First-principles data

HISS gives Si dangling bond (Ge, O, Si back bonds) near the interface in HfO2/SiO2/Si0.5Ge0.5(001) strained to match Si (0.7 Å into the Si0.5Ge0.5 from interface 1, the upper (001) face of Si0.5Ge0.5 against SiO2, total charge +1, reaction: Si-H → bare Si + H in a nearby bond) (remark: one path at one site in one model; the same calculation in HSE06 missed its lab check) a ΔETS vs. neutral passivated site and a hole at the Si0.5Ge0.5 valence band maximum of 3.06 eV and a FS energy w.r.t. neutral passivated site + h⁺ at E_VBM(Si0.5Ge0.5) of 2.13 eV. DFT-r2SCAN gives C substituting for N at the cation-centred (111) coherent twin boundary in ZrN (space group Fm-3m) a net atomic charge of C from Bader analysis, site nearest the fault plane of -2.16 e, a nearest-neighbour distance of C at the site closest to the fault plane of 2.25 Å, a Bader charge on C in the bulk-like region far from the fault of -2.22 e, a shortest bond length of C in the bulk-like region away from the fault of 2.279 Å and a ΔV_rel at a site remote from the fault plane of 2.0 Å³. PBEsol ΔSCF on r2SCAN geometries predicts that an N atom (bonded to 4 Ti at 1.91 to 2.35 Å and 1 La at 2.35 Å; bonded to the added La; 0.3 Å into the electrode from the electrode's outer plane) at La on Ti's site (0.6 Å outside the electrode's outer plane) in a stack of metal-insulator-metal stack of monoclinic (010) ZrO2 with (001) TiN electrodes and an additional oxygen dose of 5.5 × 10¹⁴ atoms/cm² (remark: atoms' shifts narrowly missed their lab check; one small model of the interface) has a N 1s core-electron binding energy (CEBE) from the Fermi level, with one-line calibration to experiment of 396.12 eV, a N 1s core-electron binding energy (CEBE) minus its mean inside the electrode without the defect of -1.28 eV, an initial-state N 1s CLS vs. the mean electrode-interior line without the defect of -1.28 eV and a N 1s final-state shift vs. the mean peak position in the electrode interior in the absence of the defect of 0.00 eV. DFT-r2SCAN predicts that magnesium diffusing by the vacancy mechanism in Mo3Al (space group Pm-3n) (Mo-site substitutional–vacancy pair, vacancy also on the Mo site) has a Bader charge on Mg in the most stable configuration of 1.57 e, a μ(Mg) in the lowest-energy state of 0 μB, a defect relaxation volume in the ground state of -0.5 Å³, a shortest Mg-Al distance in the lowest-energy state of 2.70 Å and a shortest Mg-Mo distance in the lowest-energy state of 2.80 Å. PBE0-D3(BJ)/SMD//B3LYP-D4 predicts that the aqueous cleavage of the Si-N bond of Si(NH2)(OH)2-NHSiH3 (a cluster model of silicon nitride) by water (helped by H3PO4) (3 further explicit waters, etchant at 1 mol/L, associative path) (remark: this method missed its lab check; the change with temperature is unreliable; another of the molecules may react from a side branch more easily; ωB97M-V's Si-N barriers are far below those from measured etch rates) has a log10 of the per-bond transition state theory rate in s⁻¹ at 80 °C in 1 M etchant of 7.0 and a log10 of the per-bond transition state theory rate in s⁻¹ at 160 °C in 1 M etchant of 7.8. transition-state theory on r2SCAN+rVV10 predicts that isolated Au(ads) on biaxially strained Ir(111) (ε = −3%, compressive) (remark: not checked against measurements) has an adatom hop rate per path along the easy diffusion direction at 25 °C of 3.5e+09 s⁻¹, an adatom hop rate per path along the easy diffusion direction at 100 °C of 1.1e+10 s⁻¹ and an adatom hop rate per path along the easy diffusion direction at 250 °C of 4.3e+10 s⁻¹. transition-state theory on RPBE predicts that a single Re adatom on Co(0001) (remark: the same calculation in r2SCAN+rVV10 missed its lab check on barriers) has an adatom hop rate per path along the easy diffusion direction at 25 °C of 6.8e+07 s⁻¹, an adatom hop rate per path along the easy diffusion direction at 100 °C of 5.8e+08 s⁻¹, an adatom hop rate per path along the easy diffusion direction at 250 °C of 6.7e+09 s⁻¹ and an adatom hop rate per path along the easy diffusion direction at 400 °C of 2.6e+10 s⁻¹. DFT-HSE06 predicts that the Sr(Ga) defect in GaAl3P4 (space group P-43m) (ordered compound, μi set to the pure elements) (remark: not checked against measurements) has a defect formation energy at mid-gap of 1.44 eV, a q minimizing the formation energy E_f(q) at EF = Eg/2 above the VBM of -1 e, an E_f(q = +1, EF = E_VBM) of 1.82 eV, an E_f(q = 0, EF = E_VBM) of 1.94 eV and an E_f(q = -1, EF = E_VBM) of 2.59 eV. RPBE predicts that an individual Ga atom on the (100) surface of W (remark: the same calculation in r2SCAN+rVV10 missed its lab check on barriers) has an activation energy for adatom hopping along the easiest direction of 1.050 eV, an activation energy for surface diffusion by hopping, second-lowest-barrier direction of 1.320 eV and an Ea for exchange with a surface atom of 1.773 eV. r2SCAN on r2SCAN+rVV10 geometries gives a substrate-free Hf0.5Zr0.5O2 film 6 cation layers thick, cut parallel to the (001) plane of the antipolar Pbca crystal (indexed on a 10.0 × 5.2 × 5.1 Å cell, Hf and Zr in alternate planes, bare, doped with 1 Si for Hf per 53 Å² cell, dopants in the outermost cation layer) (remark: not checked against measurements) a solution energy with α-cristobalite consumed and monoclinic HfO2 released of -0.310 eV per Si and a dopant-induced shift in the vacuum-level step ΔE_vac (dopant side minus far side) of 0.16 eV. r2SCAN+rVV10 predicts that W(NtBu)2(NMe2)2 adsorbed on bare In0.5Ga0.5As(110) (molecularly adsorbed at 0.51 per nm²) (remark: the alloy is an ordered stand-in) has a deformation energy of the surface of 0.18 eV, a deformation energy of the adsorbate of 0.44 eV, an adsorbate-slab interaction energy, excluding deformation energies of -2.10 eV and a non-local dispersion part of the adsorption energy of -0.81 eV. rev-vdW-DF2 gives a single Ir dopant replacing a host atom 3.0 Å under the Ru(10-10) surface an Ir height above the topmost atoms of the clean surface of -3.01 Å, an Ir displacement from the ideal lattice site of 0.01 Å, a minimum Ir–Ru interatomic distance of 2.66 Å, a q_Bader(Ir) of -0.33 e and a largest host-lattice atomic displacement u_max of 0.02 Å.